Task: estimate the r²SCAN result for tantalum in an interstitial position (Taᵢ) in monoclinic HfO₂ (No. 14) (charge +1, atom: Ta with 7 O at 2.08 to 2.40 Å and 3 Hf at 2.57 to 2.83 Å, part of the defect).
Answer: ground-state Bader charge of Ta 1.54 e

Task: estimate the a collision-limit estimate on r2SCAN-D4//PBE0-D3(BJ) result for the gas-phase reaction SbH2(OH) → SbH2 + OH (remark: not checked against measurements).
Answer: log₁₀ of the upper-bound high-pressure-limit rate coefficient in s⁻¹ at 200 °C -16.5, log₁₀ of the upper-bound high-pressure-limit rate coefficient in s⁻¹ at 300 °C -10.6 and log₁₀ of the upper-bound high-pressure-limit rate coefficient in s⁻¹ at 400 °C -6.4

Task: estimate the r2SCAN+rVV10 result for a C atom (bonded to H and 2 C; one of 2 alike) of intact adsorbed aniline on adsorbate-free Ru(0001) (surface coverage 0.99 nm⁻²).
Answer: interatomic distance between bonded C and H atoms 1.09 angstrom, shortest C-C bond distance 1.43 angstrom, longest C–C bond length 1.45 angstrom and vertical distance above the highest heavy atom of the adsorbate-free surface 2.1 angstrom

Q: What does LAK on r2SCAN geometries give for an In atom (neighbours O at 2.06, 2.12, 2.13, 2.18 and 2.20 Å; nearest metal Ga at 3.01 Å; 4.63 Å from the defect) at an O vacancy (charge +1; the missing O was bonded to 2 Ga and 1 Zn; nearest metals Ga at 1.7 Å, Ga at 1.9 Å, Zn at 2.3 Å, Ga at 3.6 Å and In at 3.8 Å) in amorphous InGaZnO4 of low density (4.75 g/cm³) (remark: a learned potential made the glass; this form is never the stable one in HSE06)?
A: The s-projected atomic spin population (PAW sphere) is 0.004 electrons, the np↑ − np↓ within the atomic PAW sphere is 0.004 electrons and the d-projected spin population within the atomic PAW sphere is 0.001 electrons.

Task: estimate the HSE06-D3(BJ)//r2SCAN+rVV10 with a CCSD(T) cluster correction result for the etch step (*Si)(*SiH)2SiH + NH3(g) → (*SiH)2SiH(NH2) + *SiH (NH3 breaking the Si-Si back bond) on Si(110), with one H on each top Si atom (1.25 nm² cell) (remark: not checked against measurements).
Answer: pre-reaction adsorption energy (negative = favorable) -0.13 eV and reaction energy from separated reactants to product 0.25 eV

Q: What does GGA-PBEsol give for an isolated Cu adatom on Cu(100) with 0.25 ML of Ti substituted into the surface layer (remark: the same calculation in r2SCAN+rVV10 missed its lab check on metal adatoms; the added element's arrangement is assumed)?
A: The Ead, free-atom reference (negative for exothermic adsorption) is -3.606 eV.

Q: What does rev-vdW-DF2 give for the reaction Ni(tmeda)Cl2* → Ni(CH3N(CH3)CH2CHN(CH3)CH3)Cl2* + H* on Al/Ni-terminated NiAl(110) precovered with 6.1 Cl per nm² (1.64 nm² cell, tmeda: tetramethylethylenediamine) (remark: this method missed its lab check on clean surfaces' barriers; the layer rearranges into a higher form than its reference, and a lower one may exist; the search may have missed a lower arrangement of the layer)?
A: The transition-state energy relative to the adsorbed reactant is 2.28 eV, the energy of the activated complex relative to the reactant in the gas phase is 0.45 eV and the change in transition-state energy from the clean surface, with both energies relative to the gas is -0.10 eV.

Task: estimate the PW6B95-D3(BJ)//ωB97X-D3(BJ) result for the gas-phase protolysis Pt(CH3)2(cod) + N2H4 → Pt(NH2NH)(CH3)(cod) + CH4 (cod: 1,5-cyclooctadiene) (remark: the same calculation in ωB97M-V missed its lab check on activation energies).
Answer: ΔH‡ (298 K, singlet path, vs. separated reactants) 149.1 kJ mol⁻¹

Q: What does RPBE ΔSCF on r2SCAN+rVV10 geometries give for an F atom (bonded to 3 Mo of the surface) of reacted SiF4 (split into F3Si (on O) and F (on Mo)) on Mo(110)-(2×1) with 0.5 ML of O in threefold hollow sites (surface coverage 0.89 nm⁻²) (remark: not checked against measurements; other products may be lower)?
A: The ΔEB(F 1s) relative to Si-bonded F in SiF₄ gas with the surface's pre-adsorption work function added is -5.14 eV.

Q: What does HSE06 on r2SCAN+rVV10 geometries give for the polar AbA BcB configuration of parallel bilayer MoSe₂ (strain: +2% biaxial, stacking order: bottom → top, anions: uppercase) (remark: not checked against measurements)?
A: The calculated band gap is 1.3 eV.

Q: What does r2SCAN+rVV10 on rescaled rev-vdW-DF2 geometries give for O in place of one Pt atom 1.0 Å below the Si-terminated PtSi(011) surface (axes b < a < c, O relaxes off the site) (remark: the same calculation in rev-vdW-DF2 missed its lab check on pure metals)?
A: The substitutional formation energy E_f (μ_O from gaseous H₂O minus H₂, μ_Pt from bulk solid Pt) is 0.42 eV and the impurity segregation energy, E(this site) − E(same site type 4.0 Å deep) is -0.76 eV.

Task: estimate the dielectric-dependent r2SCAN hybrid on r2SCAN geometries result for the edge-type threading dislocation in AlN (aluminum nitride) (No. 186) (Burgers vector 1/3⟨11-20⟩, line along [0001], glide plane (1-100), core structure: 5/7 ring, dipole array with cores 18 Å apart) (remark: the same calculation in r2SCAN missed its lab check; depends a little on where the elastic correction puts the line; microscopy shows another core structure; its two lowest structures tie in other cells; the structures' cores lie at unlike spacings).
Answer: dislocation core energy difference from the r2SCAN lowest-energy core reconstruction 0.336 eV/Å